Simulation summary

willemite-II Si3N4 in I-43d; PBE (remark: doubtful: it includes the strain energy of another functional's geometry); relative total energy (P63/m phase taken as zero) 99.21 meV atom⁻¹